Simulation summary

At the LDA level, Mg6ZnIn2 (space group P-62m) shows an average volume per atom of 20.5 Å3/atom.

At the HISS level, the (101) tetragonal Pd5Ni surface (space group #123) (slab thickness = 7.9 Å) (remark: doubtful: it includes the strain energy of another functional's geometry) shows a specific surface energy of 1.31 J/m².

At the PBEsol level, trigonal Ru4Co9Cu (space group #156) shows a mean density of states in a window of roughly ±0.4 eV centred on E_F of 1.143 states/eV per atom, a spin polarization P close to the Fermi level of -14.06 %, an isotropic shear modulus μ (Hill approximation) of 125.0 GPa, an E_Hill of 323.5 GPa, an elastic stiffness coefficient c11 of 456.5 GPa and an elastic stiffness coefficient c12 of 198.2 GPa.

According to SevenNet-l3i5 (machine-learned potential), a neutral B interstitial in Zr6CoAs2 (space group P31m) (27-atom cell, from the pure elements) has a defect formation enthalpy ΔH_f of -0.23 eV.